{"compound": "Ta2MoCu6Al3", "space_group": "Cmmm, orthorhombic", "method": "DFT-PBEsol", "formation energy [eV/atom]": -0.1}
{"compound": "CaYZn4", "space_group": "F-43m", "method": "AM05", "remark": "doubtful: it includes the strain energy of another functional's geometry", "formation energy [eV/atom]": -0.3}
{"compound": "Ga4Al3N7", "space_group": "R3m, rhombohedral", "method": "PET-OMAD-S (machine-learned potential)", "formation energy [eV/atom]": -1.0}
{"compound": "Ti5Nb", "space_group": "P-62m, hexagonal", "method": "DFT (r2SCAN)", "formation energy [eV/atom]": 0.1}
{"compound": "ordered AgIn0.5Ga0.5O2", "space_group": "P-3m1, trigonal", "method": "RPA@r²SCAN", "formation energy [eV/atom]": -1.3}
{"compound": "ordered Cd0.5Zn0.5Se0.25Te0.75", "space_group": "P-4m2, tetragonal", "method": "DFT-PBEsol", "formation energy [eV/atom]": -0.4}
{"compound": "KNaCdS2", "space_group": "I-4m2, tetragonal", "method": "RPA@r²SCAN", "formation energy [eV/atom]": -1.1}
{"compound": "Fr2CuAgTiS4", "space_group": "C222, orthorhombic", "method": "PET-MAD-S 1.6+D3(BJ) (machine-learned potential)", "formation energy [eV/atom]": -1.2}